First-principles data

B$_{6}$La in Pm-3m, No. 221, biaxial ε$_{∥}$ = -1.6%, (001) plane
functional: PBEsol
density of states within about 0.2 eV of the Fermi energy: 0.125 states/eV per atom
ΔE vs. the undeformed cell: 8.470 meV/atom
average in-plane stress (tensile positive): -8.771 GPa

IrNb in P4/mmm, No. 123
functional: LDA
density of states within about 0.2 eV of the Fermi energy: 0.785 states/eV per atom
mean Fermi velocity ⟨v$_{F}$⟩: 6.393 10⁵ m/s

hcp Y in P63/mmc, +0.5% biaxial strain in the (0001) plane
functional: PBEsol
room-temperature resistivity: 48.7 uOhm cm
measured: unstrained Y (hcp, P63/mmc): resistivity 57 μΩ cm (293 K)

L10 CdPd
functional: PBEsol
θ$_{D}$ from the mean sound velocity: 268.8 K